{"formula": "CdHfN2", "sg": "P3m1", "xc": "RPA@r2SCAN", "ΔE_f [eV/atom]": -0.87}